[MACE-MPA-0 (machine-learned potential)] triclinic Ba2Cd2Se3SO16 [P1]: Voigt–Reuss–Hill shear modulus = 20.52 GPa, E_VRH = 52.60 GPa, largest normal-mode wavenumber at the simulation cell's Brillouin-zone center = 1029 cm⁻¹, enthalpy of mixing ΔH_mix from the R-3 end members BaCdS2O8 and BaCdSe2O8 = 1.173 meV atom⁻¹, Poisson's ratio (Voigt–Reuss–Hill average) = 0.282, polycrystalline P-wave velocity = 3.802 km/s
[HISS] hexagonal delafossite YCuO2, Sc_Y, substituted fraction x = 1/8: calculated max. energy gap near E_F = 4.465 eV, calculated ε(lowest unoccupied) − ε(highest occupied) = 4.465 eV; vs measured: undoped YCuO2 (phase not stated): optical gap = 3.5 eV
[PBEsol+DMFT] C15 NbCr2: max. long-lived d moment (PM state) = 0.240 μB, maximum equal-time d-shell moment = 2.006 μB
[DFT-r2SCAN] orthorhombic Ca2MgCu3Sn4 [C222]: density of electronic states g(E) within roughly 0.4 eV on either side of the Fermi level = 0.341 states/eV per atom
[DFT (LDA)] CaLa2O2 [I4/mmm], (101) surface, 12.0 Å film: WF = 2.20 eV
[DFT-PBEsol] tetragonal Ga4GeSb2Te [I-42m], Sn_Sb, substituted fraction x = 1/10 (remark: doubtful): energy of substitution = 0.56 eV
[SOGGA] Pd2NiAu3Sn6 [C2/m], (110) surface, 4.0 Å film: density of electronic states g(E) within roughly 0.2 eV on either side of the Fermi level = 0.483 states/eV per atom
[r2SCAN+rVV10] CaCo2SiP [I4mm], (100) surface, 7.6 Å film: surface formation energy = 1.98 J/m2